Computed values

DD-r2SCAN gives C on O's site next to Sn on Hf's site in monoclinic HfO2 (P21/c) (on the O site with 3 Hf neighbours at a mean 2.08 Å, net spin 0 μB at charge +2 and 1 μB at charge +1, in a metastable form at charge +1) (remark: it has rearranged away from the named sites; one charge is never the lowest (negative U); such values missed their lab check) a vertical emission energy for radiative capture of an electron by the defect in charge state +2 of 0.43 eV and a vertical photoionization energy for electron emission from charge state +1 of 2.70 eV.